Calculated properties

Task: estimate the MS2 result for ordered Cd0.5Zn0.5Te (P3m1) (remark: doubtful: it includes the strain energy of another functional's geometry).
Answer: ΔEf -0.37 eV per atom